{"compound": "4H-silicon carbide", "system": "sulfur atom occupying a silicon lattice site (S_Si), on the quasi-cubic site of Si, net spin 1 μB at charge +1 and 0 μB at charge 0", "method": "DFT (r2SCAN)", "remark": "the same atoms are lower as another defect; such barriers missed their lab check, and real ones can be far lower", "classical electron-capture energy barrier from the crossing of the configuration-coordinate curves, initial charge +1 [eV]": 0.13, "Marcus electron-capture barrier, q = +1 [eV]": 0.09, "Eb,p (classical, CC diagram, q = 0 before capture) [eV]": 1.39, "Marcus barrier for hole capture in charge state 0 [eV]": 1.37}